Formula & Case & Method & Remark & Result \\
\hline
the gas-phase ion-pair formation e⁻ + SiH2(OtBu) → SiH2⁻ + OtBu⁺ (rearranged) + e⁻ & - & CCSD(T)//ωB97X-D3(BJ) & not checked against measurements & thermochemical threshold energy at 0 K 8.65 eV \\
clean AlN(10$\bar{1}$0) & Si atom (in C3H9Si; bonded to 3 C, and to N of the surface) of reacted SiMe3Cl (split into C3H9Si (on Al and N) and Cl (on Al)), at a coverage of 1.08/nm² & HSE06 ΔSCF on r²SCAN+rVV10 geometries & not checked against measurements; other products may be lower & core-level Si 2p3/2 binding-energy shift (relative to Si bonded to 3 C and Cl in gaseous SiMe3Cl) -1.11 eV \\
added Ru atom in a-La$_2$Si$_2$O$_7$ & defect charge +2, energetically preferred site of each cell, arithmetic mean over cells & DFT (r2SCAN) & a learned potential made the glass & Bader charge of Ru 1.05 e; net spin moment 2 μB \\
Ruddlesden-Popper phase Ba$_3$Hf$_2$O$_7$ & (001) epilayer, biaxial strain 0%, SG I4/mmm, ideal R-P axes, a ≤ b & DFT-LDA & not checked against measurements & lattice constant a 4.124 Å; lattice constant b 4.124 Å; lattice constant c 21.445 Å; volume per formula unit 182.32 Å³; mean bond angle at the anions that join octahedra 178.8 degrees \\